Computed values

[r2SCAN+rVV10] a 3-atom Ir cluster on graphene, lowest form found, unreacted with the surface (remark: this method missed its lab check): binding energy per atom against isolated adatoms (positive if bound) = 2.19 eV, energy to detach one atom as an isolated adatom = 3.38 eV, energy per atom relative to the bulk metal = 4.21 eV, binding energy per atom against free atoms (positive if bound) = 3.36 eV
[PBEsol] cluster of 5 Mn atoms on the clean (100) surface of distorted cubic TaN, best structure from the search, no reaction with the substrate (remark: the same calculation in r2SCAN+rVV10 missed its lab check; rests on an intact structure that is metastable against reacting with the surface; a soft, vacancy-free slab, unlike the real crystal): binding energy per atom against isolated adatoms (positive if bound) = 0.88 eV, energy to detach one atom as an isolated adatom = 1.51 eV, energy to split into adsorbed clusters of 3 and 2 atoms = 1.77 eV
[r2SCAN+rVV10] 6-atom Ag cluster on a free-standing MoS2 monolayer with 1/16 of the top-layer S atoms removed, best structure from the search, no reaction with the substrate (remark: this method missed its lab check; each separated part has a vacancy of its own): binding energy per atom against isolated adatoms (positive if bound) = -0.50 eV, energy to detach one atom as an isolated adatom = -0.28 eV, energy to split into adsorbed clusters of 4 and 2 atoms = 0.34 eV, energy to split into adsorbed clusters of 3 and 3 atoms = -0.12 eV
[PBEsol] 6-atom Rh cluster supported on α-cristobalite SiO2(101) with a single-silanol density of 4.9 nm⁻², best structure from the search, no reaction with the substrate (remark: the same calculation in r2SCAN+rVV10 missed its lab check; may include a change of the surface itself): binding energy per atom against isolated adatoms (positive if bound) = 2.07 eV, energy per atom relative to the bulk metal = 2.77 eV, binding energy per atom against free atoms (positive if bound) = 3.91 eV
[r2SCAN+rVV10] a 6-atom Ta cluster on monolayer h-BN, lowest form found, unreacted with the surface (remark: this method missed its lab check): binding energy per atom against isolated adatoms (positive if bound) = 4.28 eV, energy to detach one atom as an isolated adatom = 5.32 eV, energy per atom relative to the bulk metal = 3.22 eV, binding energy per atom against free atoms (positive if bound) = 5.08 eV, energy to split into adsorbed clusters of 4 and 2 atoms = 6.58 eV, energy to split into adsorbed clusters of 3 and 3 atoms = 4.81 eV
[r2SCAN+rVV10] 5-atom Mn cluster on the bare AlN(10-10) surface, best structure from the search, no reaction with the substrate (remark: this method missed its lab check): binding energy per atom against isolated adatoms (positive if bound) = 0.50 eV, energy to detach one atom as an isolated adatom = 1.17 eV, binding energy per atom against free atoms (positive if bound) = 2.77 eV, energy to split into adsorbed clusters of 3 and 2 atoms = 1.44 eV
[rev-vdW-DF2] 4-atom Au cluster on CH3-terminated Si(111), with one CH3 per top-layer Si atom, best structure from the search, no reaction with the substrate (remark: the same calculation in r2SCAN+rVV10 missed its lab check; may include a change of the surface itself): binding energy per atom against isolated adatoms (positive if bound) = 1.37 eV, energy to detach one atom as an isolated adatom = 2.12 eV, energy per atom relative to the bulk metal = 1.57 eV, binding energy per atom against free atoms (positive if bound) = 1.80 eV, energy to split into adsorbed clusters of 2 and 2 atoms = 1.17 eV
[PBEsol] 3-atom Pt cluster on the bare TiN(100) surface, best structure from the search, no reaction with the substrate (remark: the same calculation in r2SCAN+rVV10 missed its lab check): binding energy per atom against isolated adatoms (positive if bound) = 0.83 eV, energy to detach one atom as an isolated adatom = 1.71 eV, energy per atom relative to the bulk metal = 1.26 eV
[HSE06+D3(BJ)//r2SCAN+rVV10] 6-atom Pt cluster on the bare MgO(100) surface, best structure from the search, no reaction with the substrate (remark: the same calculation in r2SCAN+rVV10 missed its lab check): binding energy per atom against isolated adatoms (positive if bound) = 1.18 eV, binding energy per atom against free atoms (positive if bound) = 3.77 eV, energy to split into adsorbed clusters of 4 and 2 atoms = 2.30 eV
[r2SCAN+rVV10] a 2-atom Mo cluster on Ta(110), lowest form found, unreacted with the surface (remark: this method missed its lab check): binding energy per atom against isolated adatoms (positive if bound) = 0.24 eV, energy to detach one atom as an isolated adatom = 0.47 eV, energy per atom relative to the bulk metal = 0.90 eV, binding energy per atom against free atoms (positive if bound) = 5.08 eV
[RPBE] a 3-atom Sb cluster on Cu(111), lowest form found, unreacted with the surface (remark: the same calculation in r2SCAN+rVV10 missed its lab check): binding energy per atom against isolated adatoms (positive if bound) = 0.25 eV, energy to detach one atom as an isolated adatom = 0.48 eV, binding energy per atom against free atoms (positive if bound) = 2.84 eV
[r2SCAN+rVV10] Bi6 cluster adsorbed on clean alpha-Al2O3(0001), best structure from the search, no reaction with the substrate (remark: this method missed its lab check): binding energy per atom against isolated adatoms (positive if bound) = 1.36 eV, energy to detach one atom as an isolated adatom = 1.65 eV, binding energy per atom against free atoms (positive if bound) = 2.26 eV, energy to split into adsorbed clusters of 4 and 2 atoms = 0.80 eV, energy to split into adsorbed clusters of 3 and 3 atoms = 0.90 eV
[PBEsol] a 4-atom Nb cluster on Ru(0001), lowest form found, unreacted with the surface (remark: the same calculation in r2SCAN+rVV10 missed its lab check): binding energy per atom against isolated adatoms (positive if bound) = -0.12 eV, energy to detach one atom as an isolated adatom = -0.27 eV, energy per atom relative to the bulk metal = 0.17 eV, energy to split into adsorbed clusters of 2 and 2 atoms = -0.16 eV
[HSE06+D3(BJ)//r2SCAN+rVV10] a 4-atom Ag cluster on monolayer 1T-HfS2, lowest form found, unreacted with the surface (remark: the same calculation in r2SCAN+rVV10 missed its lab check; the program warned about an electronic state): binding energy per atom against isolated adatoms (positive if bound) = 0.40 eV, binding energy per atom against free atoms (positive if bound) = 1.79 eV, energy to split into adsorbed clusters of 2 and 2 atoms = 1.71 eV
[r2SCAN+rVV10] 3-atom Ti cluster on the bare InP(110) surface, minimum-energy geometry found, adsorbate–surface reaction allowed (remark: this method missed its lab check; may include a change of the surface itself; an atom lies within the surface; it reacts with the surface, and a lower structure may well be missing): binding energy per atom against isolated adatoms (positive if bound) = 0.60 eV, energy per atom relative to the bulk metal = -0.04 eV, binding energy per atom against free atoms (positive if bound) = 4.92 eV
[rev-vdW-DF2] cluster of 5 Pt atoms on the bare monoclinic HfO2(-111) surface, best structure from the search, no reaction with the substrate (remark: the same calculation in r2SCAN+rVV10 missed its lab check; rests on an intact structure that is metastable against reacting with the surface): binding energy per atom against isolated adatoms (positive if bound) = 1.29 eV, energy to detach one atom as an isolated adatom = 1.52 eV